Computed values

orthorhombic FeLa3Sb6 (space group C222, #21) by r²SCAN -> maximum on-site magnetic moment 2.89 μB, μ_0M_s 0.00 T, absolute DOS spin polarization at E_F 0.0 %, magnetic energy difference ΔE = E_other − E_FM (lowest-energy other order) -120 meV per magnetic atom
NaTlO2 (space group R-3m) by HSE06 -> calculated band gap 1.84 eV